DFT results

Zr at the Σ13 (431)[-111] STGB in fcc Cu, 1 solute atom per 0.98 nm² / DFT (r2SCAN) (remark: not checked against measurements) / free-surface segregation energy, ΔE_seg^FS, relative to substitutional solute in bulk Cu, for the lowest-energy site on either fracture surface (negative = segregation favored): -0.52 eV
Ni at the Cu(111)/Ta2N(0001) coincidence interface (trigonal Ta2N, Ta-terminated), interfacial solute density of one atom per 0.72 nm², 13:9 surface cells in coincidence at 13.9°, Ta2N side strained by -1.2% and -1.2% / DFT (r2SCAN) (remark: not checked against measurements; an idealized interface, with no sites tried inside the Ta2N; the conductor would break within itself first) / free-surface segregation energy in copper, solute on the Cu fracture surface, referenced to a bulk substitutional site (negative if bound): 0.03 eV